crystal & space group & theory & result \\
\hline
ZrIrCuSn & F-43m & r²SCAN shifted to the HSE06 gap & direct absorption at 589 nm 43 per μm; efficiency of an ideal solar cell 0.5 μm thick by direct absorption 10.4 % \\
Na$_3$GaCr$_3$O$_8$ & R$\bar{3}$m, No. 166 & r²SCAN+U & magnetic moment 0.5 μB per atom \\
La$_6$PtIn$_2$ & P$\bar{6}$2m, No. 189 & r²SCAN & magnetic moment 0.1 μB per atom \\
UPb$_2$K$_3$S$_6$ & C2/m, No. 12 & r²SCAN+rVV10 & mean Bader basin volume (K) 21.2 Å³; mean Bader basin volume (Pb) 25.0 Å³; mean Bader basin volume (U) 18.7 Å³; mean Bader basin volume (S) 32.5 Å³ \\